DFT results

Zr2TaGe2 (221) surface [P4/mbm, #127] by r²SCAN+rVV10 => work function 4.0 eV
CoNiSi2 [P21/m], (101) surface, no spin by r²SCAN => work function 5.1 eV
Th2PdSi3 (111) surface [Fmmm, #69] by r²SCAN+rVV10 => work function 3.8 eV
La5AuTe4 (310) surface [I4/m, #87] by r²SCAN+rVV10 => work function 3.0 eV
PrNiGe3 [Cmmm], (111) surface, no spin by r²SCAN => work function 3.7 eV
L12 DyAl3 (210) surface by r²SCAN => work function 3.4 eV
Rh5AgZn6 (123) surface [Immm, #71] by r²SCAN => work function 4.7 eV
Mn2Ni (010) surface [Pnma, #62] by r²SCAN => work function 4.4 eV